formula, space group, case, functional, remark, result
BiNbSbSe6, "P-1, No. 2", -, r2SCAN+rVV10, -, crystallographic density Dx 5.80 g/cm^3; ΔE vs. competing phases 116 meV per atom; cohesion energy 3.59 eV per atom
AlO(NO3), "P21, No. 4", (10-1) surface, r²SCAN, may be polar, γ_surf 0.37 J m⁻²
Co3Si, I-4, (310) surface, r²SCAN, -, work function φ 4.45 eV
Ta2Mn4Al3C3, Cmcm, -, r²SCAN, -, net spin moment 0.00 μB per atom
Ni3Pa2O8, "C2/m, No. 12", -, r2SCAN+U, -, highest magnetic moment on any atom 1.70 μ_B; volume magnetization μ0M 0.00 T; magnetic energy difference ΔE = E_other − EFM (lowest-energy other order) -2 meV per magnetic atom
ordered Mg0.5Cd0.5O, "I41/amd, No. 141", -, r²SCAN, -, average volume per atom 11.4 A^3/atom
LiMnCrO4, "P3121, No. 152", -, r2SCAN+U, -, formation energy from the elements -2.23 eV per atom
NiSi2S5, "Pnma, No. 62", -, r2SCAN+rVV10, -, average volume per atom 20.1 A^3/atom
CoGa3O6, "P-6m2, No. 187", -, HSE, -, theoretical minimum vertical gap between the valence and conduction bands 2.52 eV
InGe5N7, F-43m, -, r²SCAN, -, crystallographic density Dx 6.28 g/cm^3; ΔE vs. competing phases 264 meV per atom; cohesion energy 4.14 eV per atom; N(EF) 0.14 per eV per atom
Os5Ir2B7, P-6m2, -, r²SCAN, -, net spin moment 0.00 μB per atom
BiMoO4, P21/c, -, r2SCAN+rVV10, -, average volume per atom 13.4 A^3/atom
VMn3C, Pm-3m, -, r²SCAN, -, formation energy from the elements -0.09 eV per atom
ScAlP2, P4/nmm, -, r2SCAN+rVV10, -, formation energy from the elements -0.91 eV per atom
IrMoO6, P21/c, (011) surface, r²SCAN, -, γ_surf 0.61 J m⁻²
Al2SeO6, "P21212, No. 18", -, HSE, -, net spin moment 0.00 μB per atom
SrScO, "Cmcm, No. 63", -, r²SCAN, -, crystallographic density Dx 3.28 g/cm^3; ΔE vs. competing phases 246 meV per atom; cohesion energy 4.79 eV per atom; N(EF) 0.64 per eV per atom
Mn3Ir, "Cmcm, No. 63", -, r²SCAN, -, net spin moment 0.97 μB per atom
B4AsP3, "P-43m, No. 215", -, r2SCAN+rVV10, -, crystallographic density Dx 3.62 g/cm^3; ΔE vs. competing phases 14 meV per atom; cohesion energy 5.25 eV per atom
Nd2ZrVO6, "P21/c, No. 14", -, r²SCAN, -, incompressibility 166 GPa
ZnV2O6, P-3, -, r2SCAN+U, -, formation energy from the elements -2.18 eV per atom
Sc3O5, "Pc, No. 7", -, r²SCAN, -, average volume per atom 11.6 A^3/atom
Sc3TiMnP5, "R-3m, No. 166", -, r2SCAN+rVV10, -, average volume per atom 17.1 A^3/atom
MoSi2-type FeAl2, I4/mmm, "double counting: fixed, bands: pbesol, kelvin: 600", PBEsol+DMFT at 600 K with a fixed double counting, -, "magnetic-ion character at the poorer band edge in DMFT, set to 0 if gapless or if a wide band determines the gap 0.00 %"